Calculated properties

When PbSnSb₂ (lead tin antimonide) (space group R3m, No. 160) is calculated with PBE+D3(BJ), the mass density is 5.908 g/cm3, the mean NN distance is 2.863 Å, the cell parameter a is 4.437 Å, the cell parameter along the c axis is 28.16 Å and the avg. 1NN shell distance (Sb site) is 2.904 Å.